{"compound": "(110)-oriented MgRuAl2 surface", "space_group": "Fm-3m, #225", "method": "r²SCAN", "remark": "on (110), next to Ru", "r2SCAN final-state (FS) energy of H2 split into neighbouring adsorbates [eV]": -0.57}